compound	system	functional	remark	result
O vacancy near the interface of monoclinic-phase HfO2(001) on an amorphous SiO2 layer	0.6 Å into the amorphous SiO2 from interface 1, total charge +1, reaction: H in the O vacancy → the vacancy + H on a nearby anion	HISS + transition-state theory with a kT/h prefactor	one path at one site in one model; not checked against measurements	log10 of the zero-point-corrected forward rate per second (at 125 °C) -15.9; log10 of the zero-point-corrected forward rate per second (at 400 °C) -3.9; log10 of the zero-point-corrected reverse rate per second (at 125 °C) 2.3; log10 of the zero-point-corrected reverse rate per second (at 400 °C) 6.9
Si dangling bond (two Si and one O back bonds) near the interface of La-doped HfO2/SiO2/Si(001)	0.4 Å into the Si from interface 4, the lower (001) face of Si against SiO2, total charge 0, reaction: Si• + H2 → Si-H + H	r2SCAN + transition-state theory with a kT/h prefactor	one path at one site in one model; the released atom ends up bonded, not free; the same calculation in HSE06 missed its lab check	log10 of the zero-point-corrected forward rate per second (at 125 °C) 1.2; log10 of the zero-point-corrected forward rate per second (at 400 °C) 6.2; log10 of the zero-point-corrected reverse rate per second (at 125 °C) -3.8; log10 of the zero-point-corrected reverse rate per second (at 400 °C) 3.3
N dangling bond (backed by three Ga) near the interface of Si3N4 on the polar faces of GaN	0.9 Å into the GaN from interface 2, the N face, (000-1), of GaN against Si3N4, total charge 0, reaction: N-H + H′2 → N-H′ + HH′	r2SCAN + transition-state theory with a kT/h prefactor	one path at one site in one model; not checked against measurements	log10 of the zero-point-corrected forward rate per second (at 125 °C) -13.0; log10 of the zero-point-corrected forward rate per second (at 400 °C) -2.2; log10 of the zero-point-corrected reverse rate per second (at 125 °C) -3.6; log10 of the zero-point-corrected reverse rate per second (at 400 °C) 3.4
host Ga-O bond close to the interface of an amorphous HfO2 film on amorphous InGa3Zn2O8	1.6 Å into the amorphous InGa3Zn2O8 from interface 2, total charge 0, reaction: among the atoms of Ga-O + H2, a step that breaks Ga-O, In-O, In-O, Hf-O, Hf-H and H-H and forms In-H, O-Hf and O-H	RPBE + transition-state theory with a kT/h prefactor	one path at one site in one model; a more direct path may be much lower; the reactants have a lower arrangement; not checked against measurements	log10 of the zero-point-corrected forward rate per second (at 125 °C) -2.9; log10 of the zero-point-corrected forward rate per second (at 400 °C) 3.8
a Si dangling bond (backed by two Si and one O) near the interface of SiO2 on Si(001)	1.2 Å into the Si from interface 1, total charge 0, reaction: Si• + NH3 → Si-NH2 + H	HSE06 + transition-state theory with a kT/h prefactor	one path at one site in one model; the released atom ends up bonded, not free; an end point may not be fully relaxed; more than one step, with one saddle converged; not checked against measurements	log10 of the zero-point-corrected forward rate per second (at 125 °C) 8.0; log10 of the zero-point-corrected forward rate per second (at 400 °C) 10.2
Si dangling bond with two Ge back bonds and one Si back bond near the interface between a HfO2/SiO2 stack and Si0.75Ge0.25(001) strained to the Si lattice constant	0.6 Å into the Si0.75Ge0.25 from interface 4, the lower (001) face of Si0.75Ge0.25 against SiO2, total charge 0, reaction: Si-H + HF → Si-F + H2	r2SCAN+rVV10 + transition-state theory with a kT/h prefactor	one path at one site in one model; not checked against measurements	log10 of the zero-point-corrected forward rate per second (at 125 °C) -6.4; log10 of the zero-point-corrected forward rate per second (at 400 °C) 1.7
oxygen vacancy near the interface of silicon (001) with Si4O5N2	0.3 Å into the amorphous Si4O5N2 from interface 1, total charge 0, reaction: Si-Si + HF → Si-F + H-Si	r2SCAN+rVV10 + transition-state theory with a kT/h prefactor	one path at one site in one model; the reactants have a lower arrangement; not checked against measurements	log10 of the zero-point-corrected forward rate per second (at 125 °C) 10.0; log10 of the zero-point-corrected forward rate per second (at 400 °C) 11.4
O vacancy in the vicinity of the a-InGa3Zn2O8/a-Al2O3 interface	1.9 Å into the amorphous Al2O3 from interface 2, total charge +1, reaction: H in the O vacancy → the vacancy + H on a nearby anion	HISS + transition-state theory with a kT/h prefactor	one path at one site in one model; more than one step, with one saddle converged; not checked against measurements	log10 of the zero-point-corrected forward rate per second (at 125 °C) -22.6; log10 of the zero-point-corrected forward rate per second (at 400 °C) -7.9; log10 of the zero-point-corrected reverse rate per second (at 125 °C) 3.9; log10 of the zero-point-corrected reverse rate per second (at 400 °C) 7.8